{"compound": "Ga1 Ir1 Ru1 Zr1", "space_group": "F-43m", "method": "r2SCAN meta-GGA", "formation energy from the elements [eV per atom]": -0.80}
{"compound": "Au3 Cu4 Zn1", "space_group": "Immm", "method": "r2SCAN meta-GGA", "formation energy from the elements [eV per atom]": -0.09}
{"compound": "Be1 K1 Te3 Y1", "space_group": "Cmcm", "method": "r2SCAN+rVV10", "formation energy from the elements [eV per atom]": -1.21}
{"compound": "bcc Co", "method": "r2SCAN meta-GGA", "formation energy from the elements [eV per atom]": -0.01, "measured": "Co (β, fcc, Fm-3m): formation enthalpy 0.11 kcal/mol, or 0.00477 eV/atom (298 K, relative to hexagonal α-Co)"}
{"compound": "Gd1 H1 O4 Si1", "space_group": "P21/c", "method": "r2SCAN meta-GGA", "formation energy from the elements [eV per atom]": -2.91}
{"compound": "Pd1 S2 Se2", "space_group": "P-1", "method": "r2SCAN meta-GGA", "formation energy from the elements [eV per atom]": -0.11}
{"compound": "Ba1 Ca2 Pt1", "space_group": "Cmcm", "method": "r2SCAN meta-GGA", "formation energy from the elements [eV per atom]": -0.58}
{"compound": "Au3 La2 Rh2", "space_group": "C2/m", "method": "r2SCAN meta-GGA", "formation energy from the elements [eV per atom]": -0.68}